First-principles data

bare Ru(0001) surface, reaction Ru(EtCp)2 → C14H17Ru* + H* (by C-H scission; Ru(EtCp)2 = bis(ethylcyclopentadienyl)ruthenium), 1.01 nm² surface unit cell; rev-vdW-DF2//r2SCAN+rVV10 (remark: r2SCAN+rVV10 missed its lab check on barriers; a higher saddle may lie on the way; crowded by its periodic images); transition-state energy (relative to the separated reactants): -1.83 eV
bare W(110) surface, reaction MoF6 → MoF5* + F* at a full inhibitor layer of acetic acid (bound by AcOH → C2H3O2* + ½ H2; 7.4 per nm²), 1.48 nm² surface unit cell; rev-vdW-DF2//r2SCAN+rVV10 (remark: not checked against measurements; a higher saddle may lie on the way; the inhibitors move aside, over an unknown barrier); transition-state energy (relative to the separated reactants): 2.52 eV; shift of the transition-state energy by the inhibitor (inhibited less uninhibited surface, each at its best site): 5.13 eV
amorphous SiO2 with 4.1 OH/nm², reaction MoOF4 → MoOF3* + F* at a full inhibitor layer of acetic acid (bound by AcOH + OH* → C2H3O2* + H2O; 3.4 per nm²), less one molecule per cell,, 1.45 nm² surface unit cell; HSE06-D3(BJ)//r2SCAN+rVV10 (remark: not checked against measurements; one patch of a glass that a learned potential made; the slab has a lower form); transition-state energy (relative to the separated reactants): 0.49 eV; activation barrier (from the adsorbed state): 1.48 eV; shift of the transition-state energy by the inhibitor (inhibited less uninhibited surface, each at its best site): 0.65 eV; reaction energy (from the separated reactants to the adsorbed products): 0.16 eV
amorphous Al2O3 with 7.2 OH/nm², reaction O-H* + WCl5 → O-WCl4* + HCl at a full inhibitor layer of acetylacetone (enol) (bound by Hacac + OH* → C5H7O2* + H2O; 3.6 per nm²), 1.11 nm² surface unit cell; rev-vdW-DF2//r2SCAN+rVV10 (remark: not checked against measurements; a surface atom is drawn up, over an unknown barrier; an unconfirmed saddle; one patch of a glass that a learned potential made; the slab has a lower form); transition-state energy (relative to the separated reactants): 1.04 eV; activation barrier (from the adsorbed state): 1.70 eV; shift of the transition-state energy by the inhibitor (inhibited less uninhibited surface, each at its best site): 2.24 eV
amorphous Si3N4 with 4.3 NH2 and 4.3 NH per nm², reaction N-[C2H6ClSi]* + HfCl4 → N-HfCl3* + [C2H6ClSi]Cl at a full inhibitor layer of dichlorodimethylsilane (bound by SiMe2Cl2 + H* → SiC2H6Cl* + HCl; 2.6 per nm²), 1.16 nm² cell; ωB97M-V//r2SCAN+rVV10 (remark: not checked against measurements; a higher saddle may lie on the way; its edge-sharing tetrahedra may be unusually reactive; one patch of a glass that a learned potential made; the slab has a lower form); transition-state energy (relative to the separated reactants): 2.16 eV; activation barrier (from the adsorbed state): 2.95 eV